Calculated properties

PET-MAD-S 1.6 (machine-learned potential) gives GaAlZn₂Ag₂Te₆ (#1) a lowest optical phonon at the zone centre (negative if imaginary) of 33.57 cm⁻¹.